harmonic transition-state theory on rev-vdW-DF2 predicts that Ru(CH₃C(O)CHC(CH₂)O)(acac)(ads) → Ru(acac)(ads) + CH₃C(O)CHC(CH₂)O(ads) on Ru(101̄5) (acac: acetylacetonate) (remark: this method missed its lab check on barriers) has a log10 of the forward rate constant in s⁻¹ (200 °C) of 2.8, a log10 of the forward rate constant in s⁻¹ (300 °C) of 4.7, a log10 of the forward rate constant in s⁻¹ (400 °C) of 6.1 and a log10 of the backward rate constant in s⁻¹ (300 °C, per site at unit coverages) of 2.8.

harmonic transition-state theory on RPBE//rev-vdW-DF2 gives surface decomposition of MoOCl₂* to MoOCl* + Cl* on the Si termination of tetragonal-phase MoSi₂(112) a log10 of the forward rate constant in s⁻¹ (200 °C) of 12.3, a log10 of the forward rate constant in s⁻¹ (300 °C) of 12.4, a log10 of the forward rate constant in s⁻¹ (400 °C) of 12.5 and a log10 of the backward rate constant in s⁻¹ (300 °C, per site at unit coverages) of 2.7.

harmonic transition-state theory on r2SCAN+rVV10//rev-vdW-DF2 gives the surface reaction Mo(CH₃)Cl₃(ads) + H(ads) → MoCl₃(ads) + CH₄(ads) on Mo(110) (remark: the same calculation in rev-vdW-DF2 missed its lab check on barriers; a bond is so stretched that an adsorbate may be little more than its pieces; probably too high; only an estimate, as no saddle converged; further bonds break past the saddle) a log10 of the forward rate constant in s⁻¹ (200 °C, per site at unit coverages) of 1.7, a log10 of the forward rate constant in s⁻¹ (300 °C, per site at unit coverages) of 3.9 and a log10 of the forward rate constant in s⁻¹ (400 °C, per site at unit coverages) of 5.4.

harmonic transition-state theory on optB88-vdW//rev-vdW-DF2 gives the reaction Rh(acac)2* → Rh(acac)* + acac* on Al/Rh-terminated RhAl(110) (acac: acetylacetonate) (remark: the same calculation in rev-vdW-DF2 missed its lab check on barriers; the barrier may be far too high, as the path may not begin at the reactant's lowest pose) a log10 of the forward rate constant in s⁻¹ (200 °C) of 6.4, a log10 of the forward rate constant in s⁻¹ (300 °C) of 7.9, a log10 of the forward rate constant in s⁻¹ (400 °C) of 9.0 and a log10 of the backward rate constant in s⁻¹ (300 °C, per site at unit coverages) of 2.2.

harmonic transition-state theory on rev-vdW-DF2 predicts that the reaction P2* → 2 P* on Si-terminated Mo₃Si(110) (remark: this method missed its lab check on barriers; a bond is so stretched that an adsorbate may be little more than its pieces) has a log10 of the forward rate constant in s⁻¹ (200 °C) of 9.8, a log10 of the forward rate constant in s⁻¹ (300 °C) of 10.3 and a log10 of the forward rate constant in s⁻¹ (400 °C) of 10.7.

harmonic transition-state theory on rev-vdW-DF2 predicts that the elementary step Ni(CH₂CHCH₂)(CH₂CHCH)* → Ni(CH₂CHCH₂)* + CH₂CHCH* on NiSi(111) with mixed Ni/Si termination (remark: this method missed its lab check on barriers) has a log10 of the forward rate constant in s⁻¹ (200 °C) of 12.2, a log10 of the forward rate constant in s⁻¹ (300 °C) of 12.2, a log10 of the forward rate constant in s⁻¹ (400 °C) of 12.3 and a log10 of the backward rate constant in s⁻¹ (300 °C, per site at unit coverages) of 7.8.

harmonic transition-state theory on RPBE//rev-vdW-DF2 predicts that the reaction Ni(iPr-amd)2* → Ni(iPr-amd)* + iPr-amd* on Si-terminated NiSi2(111) (iPr-amd: N,N'-diisopropylacetamidinate) (remark: the path may rise further; only an estimate, as no saddle converged) has a log10 of the forward rate constant in s⁻¹ (200 °C) of -0.3, a log10 of the forward rate constant in s⁻¹ (300 °C) of 2.1, a log10 of the forward rate constant in s⁻¹ (400 °C) of 3.7, a log10 of the backward rate constant in s⁻¹ (300 °C, per site at unit coverages) of -18.9 and a log10 of the reaction probability per collision from the gas (300 °C) of -19.4.

harmonic transition-state theory on RPBE//rev-vdW-DF2 gives the dissociation of adsorbed COOH into adsorbed CO and OH on the Si-terminated CoSi₂(111) surface a log10 of the forward rate constant in s⁻¹ (200 °C) of 6.2, a log10 of the forward rate constant in s⁻¹ (300 °C) of 7.5, a log10 of the forward rate constant in s⁻¹ (400 °C) of 8.4 and a log10 of the backward rate constant in s⁻¹ (300 °C, per site at unit coverages) of -2.8.

harmonic transition-state theory on optB88-vdW//rev-vdW-DF2 gives the reaction cyclo[CH2CH2CH2CH2CH2CH2CH2CH]* → cyclo[CH2CH2CH2CH2CH2CH2CHCH]* + H* on Ir(211) (remark: the same calculation in rev-vdW-DF2 missed its lab check on barriers) a log10 of the forward rate constant in s⁻¹ (200 °C) of 9.8, a log10 of the forward rate constant in s⁻¹ (300 °C) of 10.4, a log10 of the forward rate constant in s⁻¹ (400 °C) of 10.9 and a log10 of the backward rate constant in s⁻¹ (300 °C, per site at unit coverages) of 2.9.

harmonic transition-state theory on r2SCAN+rVV10//rev-vdW-DF2 gives the dissociation of adsorbed CH₃NH into adsorbed CH₃ and NH on the Si-terminated Mo₅Si₃(110) surface (remark: the same calculation in rev-vdW-DF2 missed its lab check on barriers) a log10 of the forward rate constant in s⁻¹ (200 °C) of -12.5, a log10 of the forward rate constant in s⁻¹ (300 °C) of -7.9, a log10 of the forward rate constant in s⁻¹ (400 °C) of -4.6 and a log10 of the backward rate constant in s⁻¹ (300 °C, per site at unit coverages) of -13.0.

harmonic transition-state theory on rev-vdW-DF2 gives the reaction Ni(Cp)* → Ni* + (Cp)* on Al/Ni-terminated NiAl(110) (remark: this method missed its lab check on barriers) a log10 of the forward rate constant in s⁻¹ (200 °C) of -5.3, a log10 of the forward rate constant in s⁻¹ (300 °C) of -2.1, a log10 of the forward rate constant in s⁻¹ (400 °C) of 0.1 and a log10 of the backward rate constant in s⁻¹ (300 °C, per site at unit coverages) of 10.1.

harmonic transition-state theory on r2SCAN+rVV10//rev-vdW-DF2 gives the surface reaction CH₃O_ads → CH₃_ads + O_ads on single-crystal W(110) (remark: the same calculation in rev-vdW-DF2 missed its lab check on barriers) a log10 of the forward rate constant in s⁻¹ (200 °C) of 1.5, a log10 of the forward rate constant in s⁻¹ (300 °C) of 3.6, a log10 of the forward rate constant in s⁻¹ (400 °C) of 5.2 and a log10 of the backward rate constant in s⁻¹ (300 °C, per site at unit coverages) of -13.5.

harmonic transition-state theory on optB88-vdW//rev-vdW-DF2 predicts that the reaction Ta((CH3)3CN)(N(CH3)2)2(NH)* → Ta((CH3)3CN)(N(CH3)2)2* + NH* on N-terminated ε-TaN(10-11) (remark: the same calculation in rev-vdW-DF2 missed its lab check on barriers) has a log10 of the forward rate constant in s⁻¹ (200 °C) of 4.7, a log10 of the forward rate constant in s⁻¹ (300 °C) of 6.0, a log10 of the forward rate constant in s⁻¹ (400 °C) of 6.8 and a log10 of the backward rate constant in s⁻¹ (300 °C, per site at unit coverages) of -4.2.

harmonic transition-state theory on optB88-vdW//rev-vdW-DF2 gives the reaction SiH3SiH* → SiH3* + SiH* on Si-terminated TaSi2(10-12) (remark: the same calculation in rev-vdW-DF2 missed its lab check on barriers) a log10 of the forward rate constant in s⁻¹ (200 °C) of 8.6, a log10 of the forward rate constant in s⁻¹ (300 °C) of 9.4, a log10 of the forward rate constant in s⁻¹ (400 °C) of 9.9 and a log10 of the backward rate constant in s⁻¹ (300 °C, per site at unit coverages) of 5.9.

harmonic transition-state theory on RPBE//rev-vdW-DF2 predicts that the loss of one Br atom from adsorbed Ti(NH₃)Br₂ to the N/Ti-terminated TiN(100) surface, leaving Ti(NH₃)Br* and Br* has a log10 of the forward rate constant in s⁻¹ (200 °C) of 4.2, a log10 of the forward rate constant in s⁻¹ (300 °C) of 5.9 and a log10 of the forward rate constant in s⁻¹ (400 °C) of 6.9.

harmonic transition-state theory on r2SCAN+rVV10//rev-vdW-DF2 gives the dissociation of adsorbed SiBr₂N(CH₃)₂ into adsorbed N(CH₃)₂ and SiBr₂ on the Si-terminated NbSi₂(101̄2) surface (remark: the same calculation in rev-vdW-DF2 missed its lab check on barriers) a log10 of the forward rate constant in s⁻¹ (200 °C) of 7.2, a log10 of the forward rate constant in s⁻¹ (300 °C) of 8.3, a log10 of the forward rate constant in s⁻¹ (400 °C) of 9.1 and a log10 of the backward rate constant in s⁻¹ (300 °C, per site at unit coverages) of 9.0.

harmonic transition-state theory on rev-vdW-DF2 gives the reaction CH2NCH2* → CH2NCH* + H* on Cu(111) (remark: this method missed its lab check on barriers) a log10 of the forward rate constant in s⁻¹ (200 °C) of 2.1, a log10 of the forward rate constant in s⁻¹ (300 °C) of 4.2, a log10 of the forward rate constant in s⁻¹ (400 °C) of 5.6 and a log10 of the backward rate constant in s⁻¹ (300 °C, per site at unit coverages) of 8.6.

harmonic transition-state theory on optB88-vdW//rev-vdW-DF2 gives the surface reaction CHC(CF₃)O_ads → CC(CF₃)O_ads + H_ads on single-crystal Rh(211) (remark: the same calculation in rev-vdW-DF2 missed its lab check on barriers) a log10 of the forward rate constant in s⁻¹ (200 °C) of 12.1, a log10 of the forward rate constant in s⁻¹ (300 °C) of 12.3, a log10 of the forward rate constant in s⁻¹ (400 °C) of 12.4 and a log10 of the backward rate constant in s⁻¹ (300 °C, per site at unit coverages) of 6.5.

harmonic transition-state theory on optB88-vdW//rev-vdW-DF2 predicts that the reaction Al(CH3CH(CH2)CH3)2(CH3O)* → Al(CH3CH(CH2)CH3)(CH3O)* + CH3CH(CH2)CH3* on Al-terminated Al3Ta(110) (remark: the same calculation in rev-vdW-DF2 missed its lab check on barriers; a bond is so stretched that an adsorbate may be little more than its pieces; the path may not begin at the reactant's pose) has a log10 of the forward rate constant in s⁻¹ (200 °C) of 10.1, a log10 of the forward rate constant in s⁻¹ (300 °C) of 10.4 and a log10 of the forward rate constant in s⁻¹ (400 °C) of 10.6.

harmonic transition-state theory on optB88-vdW//rev-vdW-DF2 gives Mo(NH₂)F₂* → Mo(NH₂)F* + F* on the Mo/N-terminated β-Mo₂N(001) surface (remark: the same calculation in rev-vdW-DF2 missed its lab check on barriers) a log10 of the forward rate constant in s⁻¹ (200 °C) of 8.6, a log10 of the forward rate constant in s⁻¹ (300 °C) of 9.3, a log10 of the forward rate constant in s⁻¹ (400 °C) of 9.8 and a log10 of the backward rate constant in s⁻¹ (300 °C, per site at unit coverages) of 8.7.

harmonic transition-state theory on rev-vdW-DF2 predicts that the loss of one H atom from adsorbed CH₃N(CH)CH₃ to the Al/Co-terminated CoAl(110) surface, leaving CH₃N(C)CH₃* and H* (remark: this method missed its lab check on barriers; the saddle is mainly another motion than the bond's breaking) has a log10 of the forward rate constant in s⁻¹ (200 °C) of 11.6, a log10 of the forward rate constant in s⁻¹ (300 °C) of 11.9, a log10 of the forward rate constant in s⁻¹ (400 °C) of 12.1 and a log10 of the backward rate constant in s⁻¹ (300 °C, per site at unit coverages) of -0.7.

harmonic transition-state theory on optB88-vdW//rev-vdW-DF2 predicts that the surface reaction SiFI₃* → SiFI₂* + I* on the Si-terminated MnP-type RhSi(011) surface (axes b < a < c) (remark: the same calculation in rev-vdW-DF2 missed its lab check on barriers; no saddle, as the path falls straight to the products) has a log10 of the forward rate constant in s⁻¹ (200 °C) of 13.0, a log10 of the forward rate constant in s⁻¹ (300 °C) of 13.1, a log10 of the forward rate constant in s⁻¹ (400 °C) of 13.0, a log10 of the backward rate constant in s⁻¹ (300 °C, per site at unit coverages) of -0.7 and a log10 of the reaction probability per collision from the gas (300 °C) of 0.0.

harmonic transition-state theory on RPBE//rev-vdW-DF2 predicts that CHCHCCHCHC(ads) → CHCCHCHC(ads) + CH(ads) on Co(0001) has a log10 of the forward rate constant in s⁻¹ (200 °C) of 3.7, a log10 of the forward rate constant in s⁻¹ (300 °C) of 5.4, a log10 of the forward rate constant in s⁻¹ (400 °C) of 6.6 and a log10 of the backward rate constant in s⁻¹ (300 °C, per site at unit coverages) of 1.7.

harmonic transition-state theory on rev-vdW-DF2 predicts that the reaction WO2F2* → WO2F* + F* on Si-terminated tetragonal WSi2(112) (remark: this method missed its lab check on barriers; the barrier may be too low, as DFT didn't follow the whole path) has a log10 of the forward rate constant in s⁻¹ (200 °C) of 8.4, a log10 of the forward rate constant in s⁻¹ (300 °C) of 9.1, a log10 of the forward rate constant in s⁻¹ (400 °C) of 9.6, a log10 of the backward rate constant in s⁻¹ (300 °C, per site at unit coverages) of 1.5 and a log10 of the reaction probability per collision from the gas (300 °C) of 0.0.

harmonic transition-state theory on optB88-vdW//rev-vdW-DF2 gives the reaction CH3CH* → CH3C* + H* on Si-terminated ZrSi2(021) (axes c < a < b) (remark: the same calculation in rev-vdW-DF2 missed its lab check on barriers) a log10 of the forward rate constant in s⁻¹ (200 °C) of 5.7, a log10 of the forward rate constant in s⁻¹ (300 °C) of 7.0, a log10 of the forward rate constant in s⁻¹ (400 °C) of 7.9 and a log10 of the backward rate constant in s⁻¹ (300 °C, per site at unit coverages) of 3.9.

harmonic transition-state theory on rev-vdW-DF2 gives cleavage of the Hf–N(CH₃)₂ bond in adsorbed Hf(N(CH₃)₂)(NH₃), yielding Hf(NH₃)* + N(CH₃)₂*, on Hf/N-terminated HfN(100) (remark: this method missed its lab check on barriers; the program warned about an electronic state) a log10 of the forward rate constant in s⁻¹ (200 °C) of -1.3, a log10 of the forward rate constant in s⁻¹ (300 °C) of 1.2, a log10 of the forward rate constant in s⁻¹ (400 °C) of 3.0 and a log10 of the backward rate constant in s⁻¹ (300 °C, per site at unit coverages) of 8.5.

harmonic transition-state theory on optB88-vdW//rev-vdW-DF2 gives the reaction NH* + O* → OH* + N* on Ru/Si-terminated CsCl-type RuSi(110) (remark: the same calculation in rev-vdW-DF2 missed its lab check on barriers) a log10 of the forward rate constant in s⁻¹ (200 °C, per site at unit coverages) of 1.6, a log10 of the forward rate constant in s⁻¹ (300 °C, per site at unit coverages) of 3.7, a log10 of the forward rate constant in s⁻¹ (400 °C, per site at unit coverages) of 5.1 and a log10 of the backward rate constant in s⁻¹ (300 °C, per site at unit coverages) of 7.3.

harmonic transition-state theory on RPBE//rev-vdW-DF2 predicts that the reaction HCl* → Cl* + H* on Co/Si-terminated CoSi(100) has a log10 of the forward rate constant in s⁻¹ (200 °C) of 12.5, a log10 of the forward rate constant in s⁻¹ (300 °C) of 12.5, a log10 of the forward rate constant in s⁻¹ (400 °C) of 12.6, a log10 of the backward rate constant in s⁻¹ (300 °C, per site at unit coverages) of 5.5 and a log10 of the reaction probability per collision from the gas (300 °C) of -2.0.